1. W at a (11-23)[1-100] STGB in hcp Ru, substituting for Ru, 3.63 solute atoms per nm²: LAK + Landauer transport (remark: the same calculation in r2SCAN missed its lab check on pure metals' clean boundaries; may not be converged) additional specific resistance due to the solute 0.026 fΩ m², areal resistance 0.682 fΩ m², mean electron reflectance 54.4 %, ballistic Landauer conductance per unit area 0.7967 ×10¹⁵ S/m²